Crystal; Space group; Case; Method; Remark; Result
Cu12Al3Ti; Fmm2; +1% uniaxial strain along [100]; PET-OMAD-S (machine-learned potential); -; average volume per atom 12.1 A^3/atom
Zn3Sc2Hf; P4/mmm; -; DFT-PBEsol; -; "stiffness matrix element C33 124.6 GPa; stiffness matrix element C44 78.78 GPa; VRH Poisson's ratio 0.293; longitudinal sound velocity vl (polycrystalline) 4.654 km s⁻¹; S-wave velocity of the polycrystalline material 2.517 km s⁻¹; Debye characteristic temperature from elastic data 320.8 K"
Ti2V2SSe7; P3m1; -; rev-vdW-DF2; -; average volume per atom 20.6 A^3/atom
AgCuSbO3; Pc; at 10 GPa; DFT-PBEsol; doubtful; mh* (harmonic average over directions) 2.191 m₀